ZrHfN2 (R-3m, rhombohedral) / the bands' velocities (r2SCAN, with PBEsol's spin-orbit correction) / bare plasma frequency from the r2SCAN functional, after any correction for spin-orbit effects 7.79 eV
InNbHfC (P6_3mc, hexagonal), spin-orbit: if heavy / the bands' velocities (r2SCAN, with PBEsol's spin-orbit correction) / bare plasma frequency from the r2SCAN functional, after any correction for spin-orbit effects 2.90 eV
Ir5V (Cmmm, orthorhombic) / the bands' velocities (r2SCAN, with PBEsol's spin-orbit correction) / bare plasma frequency from the r2SCAN functional, after any correction for spin-orbit effects 5.11 eV
Au3YCa2 (Cmcm, orthorhombic), spin-orbit: if heavy / the bands' velocities (r2SCAN, with PBEsol's spin-orbit correction) / bare plasma frequency from the r2SCAN functional, after any correction for spin-orbit effects 3.40 eV
HfYN2 (R-3m, rhombohedral) / the bands' velocities (r2SCAN, with PBEsol's spin-orbit correction) / bare plasma frequency from the r2SCAN functional, after any correction for spin-orbit effects 6.40 eV
NbHf2Te2 (I4/mmm, tetragonal) / the bands' velocities (r2SCAN, with PBEsol's spin-orbit correction) / bare plasma frequency from the r2SCAN functional, after any correction for spin-orbit effects 3.40 eV
Ta3Mo5 (Immm) / the bands' velocities (r2SCAN, with PBEsol's spin-orbit correction) / bare plasma frequency from the r2SCAN functional, after any correction for spin-orbit effects 6.57 eV
Re7B3 (P6_3mc, hexagonal) / the bands' velocities (r2SCAN, with PBEsol's spin-orbit correction) / bare plasma frequency from the r2SCAN functional, after any correction for spin-orbit effects 2.85 eV
WTa8 (I4/mmm, tetragonal) / the bands' velocities (r2SCAN, with PBEsol's spin-orbit correction) / bare plasma frequency from the r2SCAN functional, after any correction for spin-orbit effects 6.63 eV
SnPt7 (Fm-3m, cubic) / the bands' velocities (r2SCAN, with PBEsol's spin-orbit correction) / bare plasma frequency from the r2SCAN functional, after any correction for spin-orbit effects 3.82 eV
Ru3ThC (Pm-3m, cubic) / the bands' velocities (r2SCAN, with PBEsol's spin-orbit correction) / bare plasma frequency from the r2SCAN functional, after any correction for spin-orbit effects 4.58 eV
Ta2N (P-3m1), spin-orbit: if heavy / the bands' velocities (r2SCAN, with PBEsol's spin-orbit correction) / bare plasma frequency from the r2SCAN functional, after any correction for spin-orbit effects 6.14 eV
W7Zr (Im-3m, cubic) / the bands' velocities (r2SCAN, with PBEsol's spin-orbit correction) / bare plasma frequency from the r2SCAN functional, after any correction for spin-orbit effects 6.16 eV
ZrTe3 (P21/m) / the bands' velocities (r2SCAN, with PBEsol's spin-orbit correction) / bare plasma frequency from the r2SCAN functional, after any correction for spin-orbit effects 2.50 eV
TaZr2Ge2 (P4/mbm, tetragonal) / the bands' velocities (r2SCAN, with PBEsol's spin-orbit correction) / bare plasma frequency from the r2SCAN functional, after any correction for spin-orbit effects 3.40 eV
BiTeSe4 (P2/m) / the bands' velocities (r2SCAN, with PBEsol's spin-orbit correction) / bare plasma frequency from the r2SCAN functional, after any correction for spin-orbit effects 2.53 eV